Compound & Space group & Theory & Shear elastic modulus [GPa] & Young's modulus of elasticity [GPa] \\
\hline
GaTiSc$_{2}$ & P$\bar{3}$m1, No. 164 & DFT-r2SCAN & 41 & 106 \\
MgAl10O16 & R3m & DFT-r2SCAN & 113 & 288 \\